First-principles data

When the barium indium oxide Ba8In8O19 (No. 8) is calculated with r²SCAN (remark: without LO-TO splitting), the top zone-centre optical mode is 645 cm⁻¹.
We ran r²SCAN on the sodium calcium lanthanum hydride NaCaLaH6 (No. 143) (remark: without LO-TO splitting) and found that its top zone-centre optical mode is 1148 cm⁻¹.
We ran r²SCAN on Nd2O2(CN2) (No. 164) (remark: without LO-TO splitting) and found that its top zone-centre optical mode is 2107 cm⁻¹.
When the copper beryllium gallium selenide CuBeGaSe3 (No. 8) is calculated with r²SCAN (remark: without LO-TO splitting), the top zone-centre optical mode is 510 cm⁻¹.
We ran r²SCAN+rVV10 on SrAg2SnSe2S2 (No. 5) (remark: without LO-TO splitting) and found that its top zone-centre optical mode is 348 cm⁻¹.
We ran r²SCAN+U on Sr3V2O3S4 (P63) (remark: without LO-TO splitting) and found that its top zone-centre optical mode is 852 cm⁻¹.
We ran r²SCAN+U+rVV10 on the potassium magnesium titanium chloride KMgTiCl6 (No. 15) (remark: without LO-TO splitting) and found that its top zone-centre optical mode is 388 cm⁻¹.
When C2H4Ba2F2O6S2 (No. 14) is calculated with r²SCAN+rVV10 (remark: without LO-TO splitting), the top zone-centre optical mode is 3140 cm⁻¹.
When the tantalum boride TaB2 (No. 141) is calculated with r²SCAN (remark: without LO-TO splitting), the top zone-centre optical mode is 785 cm⁻¹.
We ran r²SCAN+rVV10 on the strontium indium phosphide Sr3InP3 (No. 62) (remark: without LO-TO splitting) and found that its top zone-centre optical mode is 314 cm⁻¹.
When the silver mercury indium telluride Ag3Hg2In3Te8 (No. 81) is calculated with r²SCAN+rVV10 (remark: without LO-TO splitting), the top zone-centre optical mode is 172 cm⁻¹.
We ran r²SCAN on Zn2VIO7 (Pc) (remark: without LO-TO splitting) and found that its top zone-centre optical mode is 939 cm⁻¹.